DFT results

DFT-r2SCAN run on Al4CO4 (No. 36) finished: refractive index for light polarized along the a axis = 1.779, refractive index nb (E ∥ b) = 1.755, nc = 1.785 [lab value: Al4CO4 (orthorhombic): refractive index 2.01 (at 589 nm, greatest principal value)]
r2SCAN and r2SCAN+rVV10 run on Hg2TeO3 (No. 28) finished: refractive index for light polarized along the a axis = 2.234, refractive index nb (E ∥ b) = 2.226, nc = 2.237
r2SCAN and r2SCAN+rVV10 run on Bi5Nb3O15 (Pnc2) finished: refractive index for light polarized along the a axis = 2.312, refractive index nb (E ∥ b) = 2.432, nc = 2.357
DFT-r2SCAN run on AgZn2AlSe4 (I-42m) finished: refractive index n⊥ for polarisation normal to c = 2.525, nc = 2.504